Computed values

## bixbyite indium sesquioxide, N–Mg defect pair (NO–MgIn), charge +1, spin 1/2, on the In site with 6 O at a mean 2.19 Å, about C1 symmetry, nucleus: In with 5 O at 2.12 to 2.24 Å and 1 N at 2.29 Å, 2.29 Å from the atom with the most spin
PBEsol on HSE06 geometries results
remark: the sign means little, as η is near 1
quadrupole coupling eQVzz/h of ¹¹⁵In: 104 MHz